{"formula": "F6LiMo", "sg": "C2/m, no. 12", "xc": "r2SCAN+U", "hole mass 3° off the a-axis [m_0]": 12, "b-axis hole effective mass [m_0]": 35}
{"formula": "MgMn4S8", "sg": "R-3m", "xc": "r2SCAN", "per-atom electron population of the occupied Mn(3d) states": 5.2, "barycentre of the filled part of the Mn 3d band referenced to the Fermi energy [eV]": -3.69, "per-atom electron population of the occupied S(3p) states": 4.8, "barycentre of the filled part of the S 3p band referenced to the Fermi energy [eV]": -3.46}
{"formula": "Nb3Ta2Ti2", "sg": "C2/m, no. 12", "xc": "r2SCAN", "reflectance at 450 nm [%]": 49, "reflectance at 550 nm [%]": 50, "reflectance at 633 nm [%]": 60, "reflectance at 650 nm [%]": 63}
{"formula": "F6KPtTl", "sg": "P-31c, no. 163", "xc": "r2SCAN shifted to the HSE06 gap", "direct optical absorption onset E_onset at 1 μm⁻¹ [eV]": 4.32, "calculated blueshift of the absorption onset from the bandgap [eV]": 0.16, "direct optical absorption onset E_onset at 10 μm⁻¹ [eV]": 4.52, "α_dir(589 nm) [per μm]": 0.00, "theoretical maximum power conversion efficiency of a 0.5 μm thick solar cell from direct absorption [%]": 0.0}
{"formula": "BaCa2Ga2", "sg": "I4/mmm", "xc": "r2SCAN", "ρ × λ (worst axis) [×10⁻¹⁶ Ω m²]": 32.7}
{"formula": "C20H8F6O6", "sg": "P-1, no. 2", "xc": "r2SCAN + SOC", "SOC-corrected r2SCAN band gap [eV]": 3.77}
{"formula": "CaGaLa2", "sg": "Cmcm, no. 63", "xc": "r2SCAN", "mean atomic volume [Å^3/atom]": 34}
{"formula": "Mo2N", "sg": "P63/mmc", "xc": "r2SCAN", "mean Mo Bader volume [Å^3]": 13.6, "mean N Bader volume [Å^3]": 8.9}
{"formula": "K4CeY3S8", "sg": "R-3m", "xc": "r2SCAN+rVV10", "per-atom electron population of the occupied S(3p) states": 4.9, "VBM-referenced center of mass of the occupied S 3p partial DOS [eV]": -3.34}
{"formula": "CuHg2BS4", "sg": "I-4", "xc": "r2SCAN", "mean Cu Bader volume [Å^3]": 13.6, "mean Hg Bader volume [Å^3]": 23.2, "mean B Bader volume [Å^3]": 3.9, "mean S Bader volume [Å^3]": 22.5}
{"formula": "GeIrZr", "sg": "P-62m, no. 189", "xc": "r2SCAN", "bulk modulus B [GPa]": 208}
{"formula": "Ba2In4Pd5", "sg": "Fmmm, no. 69", "xc": "r2SCAN", "shear modulus μ [GPa]": 24.5, "Young's modulus [GPa]": 65.9, "lateral contraction ratio ν": 0.34, "density [g/cc]": 8.00, "bulk modulus [GPa]": 67.5, "universal anisotropy index A^U": 0.61}
{"formula": "Ca2In8Pd", "sg": "P4/mmm, no. 123", "xc": "r2SCAN", "partial DOS of Ca 3d states at EF per eV and Ca atom": 0.37, "partial DOS of Pd 4d states at EF per eV and Pd atom": 0.18, "partial DOS of In 5s states at EF per eV and In atom": 0.088, "partial DOS of In 5p states at EF per eV and In atom": 0.32}
{"formula": "FeMoO6Sb", "sg": "P42nm, no. 102", "case": "recoil-free γ-ray resonance absorption by antimony-121", "xc": "r2SCAN", "antimony isomer shift referenced to InSb [mm/s]": 6.73, "nuclear quadrupole coupling constant of antimony [mm/s]": 4.27, "main component Vzz of the EFG tensor at Sb [×10²¹ V/m²]": -9.74, "ηQ(Sb)": 0.65}
{"formula": "BiLa2Sb", "sg": "R-3m, no. 166", "xc": "HSE06", "calculated E_gap [eV]": 0.0}
{"formula": "Zr3Co2Ru", "sg": "P4/mmm", "xc": "r2SCAN", "NN Zr–Co separation [Å]": 2.78, "NN Zr–Ru separation [Å]": 2.81}